Computed values

crystal, symmetry, system, functional, remark, result, observed
LiLuTeS, P3m1, "temperature: 300, mass of: Li, mass: 107.9", "Boltzmann equation in r2SCAN+rVV10, with Li's mass set to 107.9", -, "average lattice thermal conductivity at 300 K (BTE, r2SCAN) with the atomic mass of one element changed 3.43 W/mK; r2SCAN Boltzmann-transport lattice thermal conductivity κ_l along the best-conducting direction at 300 K after mass substitution on one element 4.13 W/mK; minimum over directions of the lattice thermal conductivity κ_l at 300 K from r2SCAN Boltzmann transport with mass substitution on one element 2.03 W/mK; κ_L,max/κ_L,min at 300 K (r²SCAN, BTE, mass of one element modified) 2.03; direction-averaged κ_L at 300 K without isotope scattering (r2SCAN phonon BTE, modified atomic mass for one element) 3.50 W/mK; mean relative phonon linewidth at 300 K (BTE, r2SCAN, one element's mass changed) 1.91 %", -
Hf5C4N, R-3m, -, r²SCAN, -, magnetic moment per atom 0.0 μB per atom, -
LiPdBi₂, P3̄m1, -, r²SCAN, -, incompressibility 43 GPa, -
PrMo2Si2C, P4/mmm, -, linear response in PBEsol, -, total EPC strength 0.63, -
Lu₃Os₃Ga₈Sb, Pm3̄m, "temperature: 300, mass of: Lu, mass: 45.0", "Boltzmann equation in the hybrid HSE06, with Lu's mass set to 45", "without scattering by electrons; metallic, and in good metals electrons carry most of the heat; the lattice part leaves out scattering by electrons, so may be too high", "κ_L along b at 300 K (BTE, HSE06, one element's mass modified) 3.43 W/mK; HSE06 phonon thermal conductivity in the c direction at 300 K from the Boltzmann transport equation with the mass of one atomic species changed 3.43 W/mK", -
cristobalite-like germanium(IV) selenide, I4̄2d, -, r2SCAN+rVV10, -, formation energy from the elements -0.3 eV/atom, GeSe2 (phase not stated): formation enthalpy = -0.32198 eV/atom (298.15 K)
SnAsN₃, P2₁, -, r²SCAN, -, crystal density 5.15 g/cm3; energy relative to the most stable decomposition products 492 meV per atom; E_coh per atom 3.65 eV/atom, -
Ba₄SrO₅, I4/m, -, r²SCAN, -, magnetic moment per atom 0.0 μB per atom, -
FeCo₅Ga₄, R3̄m, "wavelength: 555, thickness: 200", "r2SCAN, for the best-conducting or the mean polarisation", above a zero of ε1 at 1.41 eV that is too damped to count, lowest plasmon energy ħω_p (highest-conductivity or averaged polarization) 18.20 eV, -
La3Ga5O12, Ia-3d, (110) surface, r²SCAN, may be polar, surface energy σ 1.6 J m⁻², -
ScSe2, C2/m, -, G0W0 with spin-orbit coupling, -, calculated band-gap energy 1.3 eV, -
CuSbS₃, R3̄, -, HSE06+D3, -, calculated direct band gap 1.10 eV; crystal density 4.79 g/cm3; energy relative to the most stable decomposition products 43 meV per atom, -
In₄SeS₃(010) surface, Pmn2₁, -, r2SCAN+rVV10, -, surface energy σ 0.1 J m⁻², -
Zr₃W₃N, Fd3̄m, -, r²SCAN, -, shear modulus 89 GPa; modulus of elasticity in tension 234 GPa, -
Sc2ZnS, R-3m, -, r²SCAN, -, incompressibility 84 GPa, -
Ba2LaMn2O7, I4/mmm, -, r²SCAN, -, crystal density 6.55 g/cm3; energy relative to the most stable decomposition products -2 meV per atom; E_coh per atom 5.71 eV/atom; density of states at the Fermi level 0.05 per eV per atom, -